## cubic BiRb3 [Fm-3m, cubic], ε_[111] = +1.5%, uniaxial
DFT (r2SCAN) results
computed Eg: 0.51 eV

## PdTe2 [P-3m1], at 6 GPa
DFT (PBEsol) results
relative volume change: -6.804 %

## Te2SiO6 [P21/c, monoclinic]
DFT (PBEsol) results
cell volume per atom: 13.6 Å^3/atom

## Li4ZnCd3As4 [P-43m], at 6 GPa
WC results
cell volume per atom: 17.8 Å^3/atom

## Al3As2Sb [Imm2, orthorhombic], ε_[010] = +1%, uniaxial
HSE06@PBE results
computed smallest direct gap: 1.649 eV

## ordered Cd0.25Zn0.75Te [P-43m, cubic]
HSE06@PBE results
computed Eg: 1.94 eV

## Ti2CoP2Cl2 [Cm, monoclinic]
DFT (PBEsol) results
computed Eg: 0.00 eV

## Ni3Pd3CoMn [P-4m2, tetragonal], ε_[001] = -1%, uniaxial
DFT (PBEsol) results
net spin moment: 1.07 μB per atom

## Hg5Cd2Se7 [R3m, rhombohedral]
Stillinger-Weber (force field) results
VRH shear modulus G: 21.93 GPa
VRH-averaged elastic modulus E: 57.71 GPa
elastic constant C11: 84.22 GPa
elastic constant C12: 37.47 GPa
elastic constant C13: 34.78 GPa
elastic constant C33: 87.00 GPa

## K2Sb2ZrS6 [P-3, trigonal]
DFT (PBEsol) results
bulk modulus B0: 33 GPa

## B1 zirconium nitride
DFT (PBE) results
near-Fermi-level density of states (DOS, window half-width ≈ 0.2 eV): 0.326 states/eV per atom
Fermi velocity averaged over the Fermi surface: 10.35 10⁵ m/s

## ordered CoZr0.5Ti0.5O3 [R3, rhombohedral]
DFT (PBE) results
highest spin magnetic moment among all atomic sites: 2.582 Bohr magnetons